Q: What does optB86b-vdW on r²SCAN geometries give for vacancy-assisted osmium migration in NiAl (Pm-3m, cubic) (from substitutional Os on the Al sublattice plus an Al vacancy, the most stable pair having Os on an Ni site) (remark: not checked against measurements; a lower, disordered structure isn't counted)?
A: The solute-vacancy binding energy (positive if they attract) is 0.31 eV.